* CrH2 (I4/mmm): r²SCAN mean Bader charge (Cr) 1.11 e, mean Bader charge (H) -0.56 e
* CrO12Ru2Sr6 (C2/m, #12): r2SCAN+U mean Bader charge (Sr) 1.59 e, mean Bader charge (Cr) 1.90 e, mean Bader charge (Ru) 1.94 e, mean Bader charge (O) -1.28 e
* Ca3ClH5 (Cmcm, #63): r²SCAN mean Bader charge (Ca) 1.50 e, mean Bader charge (H) -0.73 e, mean Bader charge (Cl) -0.85 e
* Cr3C2 (Pnma): r²SCAN mean Bader charge (Cr) 1.00 e, mean Bader charge (C) -1.51 e
* MoBr4 (Cmc21): r2SCAN+U+rVV10 mean Bader charge (Mo) 1.65 e, mean Bader charge (Br) -0.41 e
* IrPt3V12 (Pmmm, #47): r²SCAN mean Bader charge (V) 0.78 e, mean Bader charge (Ir) -2.43 e, mean Bader charge (Pt) -2.31 e
* Hf2RhPt5 (Pbam): r²SCAN mean Bader charge (Hf) 1.97 e, mean Bader charge (Rh) -0.40 e, mean Bader charge (Pt) -0.71 e
* AlF6NaZn (P-31c, #163): r²SCAN mean Bader charge (Na) 0.92 e, mean Bader charge (Zn) 1.52 e, mean Bader charge (Al) 2.63 e, mean Bader charge (F) -0.85 e
* TiV2Rh5 (Pbam): r²SCAN mean Bader charge (Ti) 1.52 e, mean Bader charge (V) 1.21 e, mean Bader charge (Rh) -0.79 e
* Cs2PbS2 (P21/c): r2SCAN+rVV10 mean Bader charge (Cs) 0.78 e, mean Bader charge (Pb) 0.77 e, mean Bader charge (S) -1.17 e
* LuCoO3 perovskite (Pnma): r2SCAN+U mean Bader charge (Lu) 2.22 e, mean Bader charge (Co) 1.49 e, mean Bader charge (O) -1.24 e
* FrHgLaSe3 (Cmcm, #63): r2SCAN+rVV10 mean Bader charge (Fr) 0.82 e, mean Bader charge (La) 1.85 e, mean Bader charge (Hg) 0.24 e, mean Bader charge (Se) -0.97 e